Simulation summary

## amorphous Si:H at 10 at.% H concentration (cell composition H12Si108), reaction Si-H + H2S → Si-SH + H2 of one molecule with one Si-H bond, at one 1.49 Å bond picked as typical, with the attacked Si bonded to 2 H and 2 Si, and the leaving H to 1 Si
PBE0-D3(BJ) on r2SCAN+rVV10 geometries results
remark: barely checked against measurements; a learned potential made the glass; some cells of the glass have a lower form; probably about 0.2 eV too low, to judge by coupled cluster on molecules
transition-state energy (relative to the free gas and the empty glass): 1.52 eV

## the reactant complex of the gas-phase protolysis B(CH3)3 + N2H4 → B(CH3)2(NHNH2) + CH4, singlet
r2SCAN-D4//ωB97X-D3(BJ) results
remark: not checked against measurements
enthalpy at 298 K relative to the separated reactants: -76.9 kJ/mol

## zinc blende GaAs (F-43m, No. 216), sulfur–hydrogen defect pair (S_{As}–H_{i}), charge +1, spin 1/2, about C3v symmetry, nucleus: As with 4 Ga at 2.44 to 2.45 Å, 8.52 Å from the atom with the most spin, mean of 3 alike
PBEsol on HSE06 geometries results
remark: this charge is never the stable one; rough, as it's sensitive to the k-mesh
quadrupole coupling eQVzz/h of ⁷⁵As: -5.14 MHz

## third transition state in the aqueous cleavage of the Si-N bond of Si(NH2)(OH)2-N(SiH3)2 (a cluster model of silicon nitride) by HF2⁻ with NH4⁺, 3 further explicit waters, etchant at 1 mol/L, its parts already together, associative path; at this point: H transfer
ωB97M-V/SMD//B3LYP-D4 results
Si-N Wiberg bond order (bond to the leaving group): 0.49
intrinsic atomic orbital charge on the central Si: 1.85 e
intrinsic atomic orbital charge on the leaving N: -1.19 e

## clean anatase TiO2 (001) slab, etch step *TiCl2 + HCl(g) → *TiCl2-Cl + H (on 1 O) (HCl splitting its H-Cl bond; once the site has reacted with 2 HCl), 1.28 nm² cell
HSE06-D3(BJ)//r2SCAN+rVV10 results
remark: not checked against measurements; the reference surface relaxed to a lower form; the surface is metastable, as it has a lower form
activation barrier (from the adsorbed state): 0.07 eV
transition-state energy (relative to the separated reactants): -0.22 eV
reverse barrier: 0.63 eV
overall barrier (largest rise from any state to a later one): 0.07 eV

## p(2×2)-O on Ru(0001) at a quarter monolayer in hcp hollows, band of the C-H stretch of CH3 bonded to N (mixed with the antisymmetric C-H stretch of CH3 bonded to N; the 2nd highest in wavenumber of 4 such; 2 modes per cell) at the reacting site after the step Hf(NMe2)4 → Hf(NMe2)3* + NMe2*, 1.0 nm² cell
rev-vdW-DF2 results
remark: such values missed their lab check in r2SCAN+rVV10; the product may have lower forms
harmonic wavenumber (intensity-weighted mean): 2865 cm-1

## gaseous W(CH3)3(OH)3
ωB97X-D3(BJ) results
dipole moment: 1.18 D

## one Cr adatom on free-standing monolayer 1H-MoS2 with two S vacancies, one per face at the closest possible separation, under 4% biaxial tensile strain
rev-vdW-DF2 on r2SCAN+rVV10 geometries results
remark: the same calculation in r2SCAN+rVV10 missed its lab check
binding energy (at its deepest site, against the free atom, positive if bound): 3.01 eV
energy relative to the free atom (at the transition state for passing through): -1.56 eV
energy relative to an adatom on the pristine sheet (at its deepest site): -1.22 eV
energy relative to an adatom on the pristine sheet (at the transition state for passing through): 0.22 eV

## Σ7 (321) symmetric tilt boundary about [-111] in CsCl-type NiAl with phosphorus in place of nickel, 1.09 solute atoms per nm²
r2SCAN + Landauer transport results
remark: this method missed its lab check on pure metals' clean boundaries; may not be converged
specific resistance added to the clean boundary's: 0.219 fΩ m²
specific resistance: 0.958 fΩ m²
mean electron reflection probability: 50.0 %
Landauer conductance per area: 0.5218 ×10¹⁵ S/m²

## amorphous indium-gallium oxide (2:1 In:Ga), O atom (bonded to 3 In and 1 Ga; 3.31 Å from the defect) at interstitial H (charge +1; as a hydroxyl; nearest metals Ga at 2.4 Å, In at 2.6 Å, Ga at 2.9 Å, In at 2.9 Å and In at 3.1 Å)
DFT-r2SCAN results
remark: not checked against measurements; a learned potential made the glass; without the cell's charged background, about 0.2 eV higher per unit of positive charge; with the core hole its sign may differ
initial-state O 1s binding-energy shift (relative to its element's mean in the defect-free film): 0.58 eV
initial-state O 1s binding-energy shift (relative to the same atom without the defect): 0.11 eV

## monoclinic ZrO2 (P21/c, No. 14), chlorine–fluorine defect pair (Cl_{O}–F_{O}), charge +1, spin 1/2, on the O site with 3 Zr at a mean 2.09 Å and the O site with 3 Zr at a mean 2.09 Å, about C1 symmetry, nucleus: Zr with 7 O at 2.05 to 2.28 Å, 3.18 Å from the atom with the most spin
r2SCAN on HSE06 geometries results
net spin on the atom (in its Voronoi cell): 0.117 electrons

## the aqueous reaction SiF3(SiH(SiH3)2) + H2O2 → SiF3(OSiH(SiH3)2) + H2O, undissociated molecules at 1 mol/L in pure water, no explicit solvent
ωB97M-V/C-PCM//B3LYP-D4 results
remark: checked against only a few measurements
Gibbs energy of reaction at 25 °C: -512.6 kJ/mol

## alpha-quartz GeO2, sulfur substituting for oxygen, charge +1, spin 1/2, about C1 symmetry, nucleus: S with 2 Ge at 2.26 to 2.28 Å, part of the defect and with the most spin
DD-PBE0 on HSE06 geometries results
remark: a lower, rearranged state exists; the isotropic part lacks core polarization
isotropic ³³S hyperfine coupling a: 24.1 MHz
axial ³³S hyperfine coupling b (A∥ = a + 2b): 84.9 MHz

## zinc-blende InP (F-43m), N on P's site next to O on P's site, charge -1, C1 but nearly Cs symmetry, local vibrational mode: the 5th highest of 5
DFT-r2SCAN results
harmonic wavenumber: 362 cm-1
harmonic wavenumber (¹⁵N in place of ¹⁴N at the defect's N): 353 cm-1

## gas-phase reaction Al(CH3CH(CH3)O)(CH3)2 + SiF(OSiH3)3 → Al(CH3CH(CH3)O)(CH3)F + Si(CH3)(OSiH3)3, second reactant: a molecular model of a fluoride; surface modeled: silica
ωB97X-D3(BJ) results
Al-C distance (reacting bond in the first reactant): 1.95 Å
Al-C Mayer bond order (reacting bond in the first reactant): 1.08
Hirshfeld charge on the Al in the first reactant: 0.61 e
Si-F distance (reacting bond in the second reactant): 1.58 Å
Si-F Mayer bond order (reacting bond in the second reactant): 1.22
Hirshfeld charge on the Si at the reaction site in the second reactant: 0.63 e

## initially bare Mo(100), then modified (added F: 10.1 per nm²), recoil ejection of Mo from the surface, kick along the outward normal to the Mo atom, which has 9 Mo-Mo and 2 Mo-F bonds to the surface and lies 1.43 Å below the highest atom, 0.79 nm² cell at 0 K, one trajectory after a recoil of 9.609 eV
r2SCAN molecular dynamics results
gain in potential energy (at 119.91 fs): 6.63 eV
gain in potential energy (at 149.33 fs): 8.06 eV
gain in potential energy (at 188.56 fs): 8.30 eV

## hexagonal C1 W1 (P-6m2, No. 187), free-standing [10-10] NW (diameter 1.49 nm), 84 atoms per repeat, as W42C42
PBEsol on rescaled r2SCAN geometries results
remark: functionals differ widely on its moments
largest atomic magnetic moment: 0.00 μB

## 3-atom Cu cluster on bare NiSi(010) (Pnma setting, b the shortest axis), lowest form found, including any reaction with the surface
r2SCAN+rVV10 results
remark: this method missed its lab check; may include a change of the surface itself; it reacts with the surface, and a lower structure may well be missing; the thin slab distorts; the surface is metastable, as it has a lower form
binding energy per atom against isolated adatoms (positive if bound): -0.07 eV
energy per atom relative to the bulk metal: -0.22 eV

## non-crystalline In–Ga–Zn oxide with [In]:[Ga]:[Zn] = 1:2:1, O atom (neighbours Ga at 1.84 Å (which has 5 O), Ga at 1.86 Å (4 O), In at 2.15 Å (5 O)), defect-free, quenched sample 6, 1 eV broadening, energy scale calibrated to ZnO's measured peak
r2SCAN with half a core hole results
remark: such values missed their lab check; a learned potential made the glass
onset of the O K-edge absorption (where the cross-section reaches 0.25 Mb): 532.65 eV
centroid of the O K-edge absorption (over 528 to 548 eV): 539.07 eV
peak energy of the O K-edge absorption (1st of 3 peaks): 534.2 eV
peak energy of the O K-edge absorption (2nd of 3 peaks): 537.4 eV
peak energy of the O K-edge absorption (3rd of 3 peaks): 546.8 eV

## amorphous gallium-zinc oxide (2:1 Ga:Zn), H on metal at an O vacancy holding one H (charge +1)
DFT-r2SCAN results
remark: such values missed their lab check, which had only other elements; a learned potential made the glass; some sites include a lasting rearrangement of the glass
size of the quadrupole coupling C_Q of ²H (mean over the 11 sites where it's bonded to 1 Ga and 1 Zn): 0.074 MHz

## three-Hf-backed O dangling-bond trap near the amorphous HfO2/single-layer WS2 interface, 1.8 Å into the amorphous HfO2 from interface 1, total charge 0, reaction: O-H → bare O + H on a nearby anion
r2SCAN+rVV10 + transition-state theory with a kT/h prefactor results
remark: one path at one site in one model; not checked against measurements
log10 of the zero-point-corrected forward rate per second (at 125 °C): 6.0
log10 of the zero-point-corrected forward rate per second (at 400 °C): 9.0
log10 of the zero-point-corrected reverse rate per second (at 125 °C): 0.4
log10 of the zero-point-corrected reverse rate per second (at 400 °C): 5.7

## extra Y atom in fluorosilicate glass (SiOF) with 7% F, charge +3, Fermi level at mid-gap, mean over cells' lowest sites
r2SCAN+rVV10 on r2SCAN geometries results
remark: not checked against measurements; the glass is a bond-switching model
solution energy (against bulk Y): 0.65 eV
solution energy (against a free Y atom): -3.68 eV

## a free-standing (0001) film of 7 cation layers cut from wurtzite (P63mc) ZnO, 2×2 cell, with 2 × (OH⁻ added on the positive face and H⁺ added on the negative face) per 36 Å² cell
r2SCAN+rVV10 results
remark: not checked against measurements
mean bond length in cation layer 7 (counted from the polarization's positive face): 1.956 Å

## aqueous equilibrium [Cu(C2H3O2)2]⁻ + C2H3O2⁻ ⇌ [Cu(C2H3O2)3]²⁻, ligand, in any protonation state: acetate
ωB97M-V/SMD//B3LYP-D4 with 12 explicit outer waters results
remark: this method missed its lab check; the method's mean absolute error on like measurements is 2.5 log units
log10 of the binding constant at 25 °C: 0.4
standard Gibbs energy of reaction at 25 °C: -2.0 kJ/mol

## CoCp(CO)2 adsorbed on Si-terminated CoSi2(111) precovered with 8.1 Cl per nm², 1.49 nm² cell
RPBE//rev-vdW-DF2 results
remark: the same calculation in rev-vdW-DF2 missed its lab check on clean surfaces; the surface itself rearranges; it binds differently on the clean surface
change in adsorption energy from the clean surface (positive if weaker): 0.06 eV

## m-HfO2, osmium substituting for hafnium, charge +1, spin 3/2, about C1 symmetry, nucleus: Os with 6 O at 1.89 to 2.05 Å, part of the defect and with the most spin
DFT-HSE06 results
remark: transition-metal guests' couplings missed their lab check; the orbital term is left out, and may be large; the isotropic part lacks core polarization; in a test radical the isotropic part was over 25% off the all-electron value
axial ¹⁸⁹Os hyperfine coupling b (A∥ = a + 2b): 5.45 MHz

## wurtzite Al0.86B0.14N(0001) film sandwiched between two Pt(111) electrodes under short-circuit boundary conditions, 8 cation planes thick, ordered alloy with zigzag chains of the rarer cation, fcc Pt strained to fit the film, abrupt single-domain model, at the interface that the polarization points toward
r2SCAN+rVV10 results
remark: not checked against measurements; an electrode reconstructed
distance from the film's outermost cations to the electrode's first plane: 2.43 Å
buckling of the electrode's first plane: 0.24 Å
Bader charge of the nearer half of the electrode: -6.79 e/nm²
mean Bader charge of the film's outermost N: -2.34 e
greatest height of the film's N beyond its outermost cations: -0.48 Å

## diamond-cubic Ge, arsenic–vacancy defect pair (As_{Ge}–v_{Ge}), at the measured lattice, charge 0, spin 1/2, about Cs symmetry, nucleus: Ge with 3 Ge at 2.47 to 2.48 Å, with the most spin
DFT-HSE06 results
remark: probably depends on the cell's size; sensitive to the k-mesh
net spin on the atom (in its Voronoi cell): 0.317 electrons
net s spin on the atom (in its PAW sphere): 0.049 electrons
net p spin on the atom (in its PAW sphere): 0.140 electrons
net d spin on the atom (in its PAW sphere): -0.001 electrons

## Si3H8* → SiH3SiH2* + SiH3* on silicon-terminated C54-TiSi2(111) with 4.4 preadsorbed CH3CH(CH3)O/nm², 1.36 nm² cell
harmonic transition-state theory on r2SCAN+rVV10//rev-vdW-DF2 results
remark: the same calculation in rev-vdW-DF2 missed its lab check on clean surfaces' barriers; the layer has a lower arrangement that the search missed; the saddle has no imaginary mode on a rigid slab; the surface itself rearranges; counts from the reactant's rearranged layer; the top may be too high, as its layer is in a higher form than the reactant's; the search may have missed a lower arrangement of the layer
log10 of the reaction probability per collision from the gas (300 °C, if the layer doesn't block it): -24.5

## non-crystalline In–Ga–Zn oxide with [In]:[Ga]:[Zn] = 1:3:6, O atom (neighbours Zn at 1.95 Å (which has 4 O), Ga at 1.96 Å (3 O), Zn at 1.98 Å (4 O), In at 2.21 Å (5 O); 3.21 Å from the defect) at an O vacancy (charge 0; the missing O was bonded to 1 Ga and 2 Zn; nearest metals Zn at 1.3 Å, Ga at 1.6 Å, Ga at 2.8 Å, Zn at 2.9 Å and Zn at 3.4 Å), 1 eV broadening, energy scale calibrated to ZnO's measured peak
r2SCAN with a full core hole results
remark: such values missed their lab check; a learned potential made the glass
onset of the O K-edge absorption (where the cross-section reaches 0.25 Mb): 532.24 eV
centroid of the O K-edge absorption (over 528 to 548 eV): 538.55 eV
peak energy of the O K-edge absorption (1st of 2 peaks): 535.8 eV
peak energy of the O K-edge absorption (2nd of 2 peaks): 537.5 eV

## cubic Al4 As1 Sb3 (P-43m, No. 215), tin substituting for aluminum, an ordered alloy, with the pure elements as reservoirs
rev-vdW-DF2 with HSE06 band edges results
remark: not checked against measurements
formation energy with Fermi level in mid gap: 0.86 eV
most stable charge with Fermi level in mid gap: 1 e

## Hf1 O4 Zr1 (Pc, No. 7), fluorine–titanium defect pair (F_{O}–Ti_{Hf}), polar orthorhombic phase, Hf and Zr in alternate (001) planes, charge -1, spin 1, on the O site with 2 Hf and 1 Zr at a mean 2.11 Å, about C1 symmetry, nucleus: Ti with 6 O at 2.16 to 2.40 Å and 1 F at 2.19 Å, part of the defect and with the most spin
r2SCAN on HSE06 geometries results
remark: not checked against measurements
quadrupole coupling eQVzz/h of ⁴⁷Ti: -22.7 MHz